First-principles data

| formula | symmetry | case | functional | result |
|---|---|---|---|---|
| FeAs2O6 | C2/m | at 600 K | r²SCAN+U | lattice thermal conductivity 8.0 W/(m K); isotopically pure lattice thermal conductivity 8.0 W/(m K); lattice thermal conductivity in 100 nm grains 6.3 W/(m K); lattice thermal diffusivity 2.2 mm²/s; isochoric heat capacity 3.66 MJ/(m³ K); heat capacity weighted anharmonic linewidth percent of frequency 2.2 |
| SrIr<sub>2</sub>In<sub>2</sub> | I4/mmm, no. 139 | - | r²SCAN | superconducting temperature at other mu star (0.10) 0.00 K; superconducting temperature at other mu star (0.16) 0.00 K |